First-principles data

CoNiAs2 in P-3m1, no. 164, (11-20) surface, 5.4 Å film | PBE | specific surface energy: 1.14 J/m2
Hf2CH in R-3m, no. 166, (10-10) surface, 3.8 Å film | LDA (remark: doubtful: it includes the strain energy of another functional's geometry) | specific surface energy: 2.87 J/m2
MgZnSe2 in R3m, (11-20) surface, 4.0 Å film | PET-OMat-S (machine-learned potential) | specific surface energy: 0.29 J/m2
ferroelectric orthorhombic hafnia, (1 0 0) surface, 7.8 Å film | PBE (remark: doubtful: it includes the strain energy of another functional's geometry) | specific surface energy: 1.14 J/m2
CuPt-ordered InP0.5As0.5 in R3m, no. 160, (11-20) surface, 4.2 Å film | PBEsol | specific surface energy: 0.51 J/m2
NbP in I41md, (110) surface, 8.2 Å film | PBEsol | specific surface energy: 2.50 J/m2
ordered GaAs0.5Sb0.5 in P3m1, no. 156, (11-20) surface, 6.2 Å film | r²SCAN | specific surface energy: 0.53 J/m2
ThCo2As2 in P4/nmm, no. 129, (1 0 0) surface, 6.2 Å film | r²SCAN (remark: doubtful: it includes the strain energy of another functional's geometry) | specific surface energy: 1.38 J/m2
SiC (silicon carbide) in R3m, no. 160, (11-20) surface, 7.7 Å film | LDA (remark: doubtful: it includes the strain energy of another functional's geometry) | specific surface energy: 3.01 J/m2 [lab value: SiC (hexagonal, P63mc): mean surface energy 3 J/m²]
B1 magnesium oxide, (1 1 0) surface, 13.5 Å film | PBEsol (remark: doubtful: it includes the strain energy of another functional's geometry) | specific surface energy: 2.29 J/m2 [lab value: MgO (Fm-3m): mean surface energy 1.04 J/m² (powder, heat of solution)]
Ca4ZnO5 in I4/m, no. 87, (1 1 0) surface, 21.1 Å film | RPBE (remark: doubtful: it includes the strain energy of another functional's geometry) | specific surface energy: 1.12 J/m2
HfTiVN3 in Imm2, (010) surface, 6.5 Å film | PBE | specific surface energy: 1.26 J/m2
FePdNi in Imm2, no. 44, (0 1 0) surface, 7.0 Å film | PBEsol | specific surface energy: 2.44 J/m2
NiSb2 (nickel diantimonide) in Pnnm, no. 58, (0 0 1) surface, 7.8 Å film | PET-MAD-S 1.6 (machine-learned potential) | specific surface energy: 1.01 J/m2
InGaAlSb3 in P3m1, no. 156, (11-20) surface, 8.9 Å film | revTPSS (remark: doubtful: it includes the strain energy of another functional's geometry) | specific surface energy: 0.43 J/m2
hcp rhodium metal, (0001) surface, 8.8 Å film | PET-OMat-S (machine-learned potential) | specific surface energy: 2.04 J/m2
Hg2In in I4/mmm, no. 139, (1 0 0) surface, 9.2 Å film | LDA (VWN) (remark: doubtful: it includes the strain energy of another functional's geometry) | specific surface energy: 0.56 J/m2
IrPtGeSi in Pmn21, (010) surface, 11.0 Å film | MACE-MPA-0 (machine-learned potential) | specific surface energy: 1.42 J/m2
tetragonal silver indium selenide, (1 1 0) surface, 6.4 Å film | r²SCAN | specific surface energy: 0.35 J/m2
GeSb2Se2Te2 in R-3m, no. 166, (10-11) surface, 10.6 Å film | r2SCAN+rVV10 (remark: doubtful: it includes the strain energy of another functional's geometry) | specific surface energy: 0.29 J/m2
InScO3 in C2/m, (001) surface, 19.9 Å film | PBE | specific surface energy: 0.72 J/m2
monoclinic GaAlO3 in C2/m, no. 12, (0 0 1) surface, 5.6 Å film | PBEsol | specific surface energy: 0.92 J/m2
Bi2O2S (bismuth oxysulfide) in I4/mmm, no. 139, (1 0 0) surface, 3.8 Å film | SCAN (remark: doubtful: it includes the strain energy of another functional's geometry) | specific surface energy: 0.43 J/m2
NiCuAl3 in P3m1, no. 156, (11-20) surface, 4.1 Å film | SevenNet-l3i5 (machine-learned potential) | specific surface energy: 1.36 J/m2
Zn3STe2 in I-4m2, (100) surface, 4.2 Å film | LDA | specific surface energy: 0.38 J/m2
titanium dioxide (anatase), (1 0 0) surface, 7.6 Å film | PBE | specific surface energy: 0.49 J/m2 [lab value: TiO2 (anatase, I41/amd): mean surface energy 0.74 J/m² (anhydrous surface)]
ordered Hf0.5Ti0.5O2 in Pmma, no. 51, (1 0 0) surface, 7.8 Å film | PBEsol | specific surface energy: 0.84 J/m2
ZrMo2N3 in Cmc2_1, no. 36, (0 1 0) surface, 22.5 Å film | BLYP (remark: doubtful: it includes the strain energy of another functional's geometry) | specific surface energy: 1.41 J/m2
rock salt sodium chloride, (1 1 0) surface, 7.9 Å film | PBE+D3 | specific surface energy: 0.49 J/m2 [lab value: NaCl (Fm-3m): surface energy 0.3 J/m² (single crystal)]
ordered Mg0.75Zn0.25Se in R-3m, no. 166, (11-20) surface, 5.7 Å film | PET-MAD-S 1.6 (machine-learned potential) | specific surface energy: 0.90 J/m2
ordered Sc0.5Al0.5N in P3m1, no. 156, (11-20) surface, 8.3 Å film | PBE | specific surface energy: 1.37 J/m2
monoclinic Y2O3 in C2/m, (100) surface, 11.3 Å film | PET-OMAD-S (machine-learned potential) | specific surface energy: 1.22 J/m2 [lab value: Y2O3 (monoclinic, C2/m): mean surface energy 2.78 J/m² (surface enthalpy)]